{"compound": "Ru3GeSi2", "space_group": "P4/mmm, No. 123", "system": "(110) slab, 4.2 Å film", "method": "DFT-LDA", "work function [eV]": 5.03}
{"compound": "InPtSr", "space_group": "P2_13, No. 198", "system": "(001) slab, 3.5 Å film", "method": "HSE", "work function [eV]": 3.59}
{"compound": "In2CuPd3", "space_group": "P4/mmm, No. 123", "system": "(110) slab, 9.2 Å film", "method": "GGA-PBEsol", "work function [eV]": 4.66}
{"compound": "ordered Sc0.6Ga0.4N", "system": "slab cut parallel to the (001) plane, about 8 Å thick ({110} on the underlying cubic axes)", "method": "optB88-vdW", "remark": "doubtful", "work function [eV]": 3.34}
{"compound": "IrB", "space_group": "P-6m2", "system": "(11-20) surface, 13.6 Å film", "method": "SOGGA", "work function [eV]": 5.37}
{"compound": "CuFeO3", "space_group": "R-3, No. 148", "system": "(0001) slab, 13.6 Å film", "method": "r²SCAN", "remark": "not the ground state", "work function [eV]": 5.22}
{"compound": "PtSnSe", "space_group": "Pca21", "system": "(100) surface, 12.5 Å film", "method": "mBEEF", "work function [eV]": 4.88}
{"compound": "NiYMg2", "space_group": "Cmcm, No. 63", "system": "(010) slab, 9.9 Å film", "method": "r²SCAN", "work function [eV]": 2.95}
{"compound": "Au3Pd8", "system": "slab cut parallel to the (100) plane, about 8 Å thick ({510} on the underlying cubic axes), with Ag for the outermost Pd", "method": "HSE", "work function [eV]": 4.73}
{"compound": "In2PAs", "space_group": "P4/mmm", "system": "(110) surface, 5.6 Å film", "method": "r²SCAN", "remark": "doubtful", "work function [eV]": 5.05}
{"compound": "Nb2HfCN2", "space_group": "I4mm, No. 107", "system": "(100) slab, 9.4 Å film", "method": "HSE", "work function [eV]": 3.38}
{"compound": "SnRhLu", "space_group": "P-62m, No. 189", "system": "(10-10) slab, 6.5 Å film", "method": "r²SCAN", "work function [eV]": 3.74}
{"compound": "TiZr2HfN4", "space_group": "P3m1, No. 156", "system": "(11-20) slab, 7.7 Å film", "method": "HSE", "work function [eV]": 3.84}
{"compound": "Nb5Ni", "system": "(010) film, about 13 Å thick ({110} on the underlying cubic axes), with Ta for the outermost Nb", "method": "HSE", "work function [eV]": 4.66}
{"compound": "Zn3Cu2PtHf3", "space_group": "P-62m, No. 189", "system": "(10-10) slab, 17.7 Å film", "method": "GGA-PBEsol", "work function [eV]": 3.92}
{"compound": "SiSbSe3", "system": "neutral Sb monovacancy in a sheet, 30-atom cell", "method": "mBEEF", "remark": "doubtful", "work function [eV]": 5.98}